geikielite (MgTiO3), -3.6% strain along [1-100], no Poisson relaxation | r²SCAN+D3(BJ) | calculated direct gap E_g,dir 4.071 eV [observed: unstrained MgTiO3 (geikielite, R-3): band gap 3.7 eV]
TaWNb (Amm2) | HSE06 | density of electronic states g(E) within roughly 0.2 eV on either side of the Fermi level 0.815 states/eV per atom